hybrid DFT (HSE06) run on monoclinic zirconium oxide in P21/c, #14, Sc on the Zr site, charge +1, spin 1, about C1 symmetry, nucleus: O with 3 Zr at 2.04 to 2.23 Å, 2.65 Å from the atom with the most spin (remark: a lower, rearranged state exists) finished: local p-channel spin population (PAW-sphere projection) = 0.067 electrons
hybrid DFT (HSE06) run on sapphire (aluminium oxide), Os on the Al site, charge -2, spin 1/2, about C1 symmetry, nucleus: O with 4 Al at 1.79 to 2.08 Å, 4.34 Å from the atom with the most spin (remark: this charge is never the stable one) finished: local p-channel spin population (PAW-sphere projection) = 0.002 electrons
hybrid DFT (HSE06) run on m-hafnium dioxide, La on the Hf site complexed with Ta on the Hf site, charge +1, spin 1/2, about C1 symmetry, nucleus: O with 2 Hf at 2.04 to 2.09 Å, 1 O at 2.09 Å and 1 La at 2.35 Å, with the most spin finished: local p-channel spin population (PAW-sphere projection) = 0.413 electrons
hybrid DFT (HSE06) run on h-BN in P63/mmc, C on N's site next to Si on B's site, at the measured lattice, charge +1, spin 1/2, about Cs symmetry, nucleus: N with 3 B at 1.43 to 1.46 Å, 2.47 Å from the atom with the most spin, mean of 2 alike finished: local p-channel spin population (PAW-sphere projection) = 0.024 electrons
hybrid DFT (HSE06) run on wurtzite gallium(III) nitride in P63mc, #186, Mn on the Ga site complexed with a Ga-site vacancy, charge 0, spin 5/2, about Cs symmetry, nucleus: N with 1 Mn at 1.72 Å and 2 Ga at 1.95 Å, 1.72 Å from the atom with the most spin (remark: may be spin-contaminated) finished: local p-channel spin population (PAW-sphere projection) = -0.257 electrons
hybrid DFT (HSE06) run on monoclinic gallia, Se on the O site, charge +3, spin 1/2, on the O site with 3 Ga at a mean 1.91 Å, about C1 symmetry, nucleus: O with 3 Ga at 1.87 to 2.00 Å, 2.57 Å from the atom with the most spin (remark: this charge is never the stable one) finished: local p-channel spin population (PAW-sphere projection) = 0.123 electrons
hybrid DFT (HSE06) run on bixbyite indium sesquioxide in Ia-3, #206, N on the O site complexed with Sn on the In site, charge +1, spin 1/2, on the In site with 6 O at a mean 2.18 Å, about C1 symmetry, nucleus: O with 1 Sn at 2.11 Å and 3 In at 2.21 to 2.29 Å, 2.82 Å from the atom with the most spin finished: local p-channel spin population (PAW-sphere projection) = 0.036 electrons
hybrid DFT (HSE06) run on wurtzite aluminum nitride, Ga on the Al site complexed with Y on the Al site, charge +1, spin 1/2, about C1 symmetry, nucleus: N with 3 Al at 1.88 to 1.90 Å and 1 Ga at 1.90 Å, 2.85 Å from the atom with the most spin finished: local p-channel spin population (PAW-sphere projection) = 0.056 electrons
hybrid DFT (HSE06) run on HfZrO4 in Pc, F on O's site next to Mg on Hf's site, polar orthorhombic phase, Hf and Zr in alternate (001) planes, charge 0, spin 1/2, on the O site with 1 Hf and 2 Zr at a mean 2.11 Å, about C1 symmetry, nucleus: O with 2 Hf at 2.02 to 2.21 Å and 1 Zr at 2.17 Å, 2.6 Å from the atom with the most spin (remark: this charge is never the stable one) finished: local p-channel spin population (PAW-sphere projection) = 0.062 electrons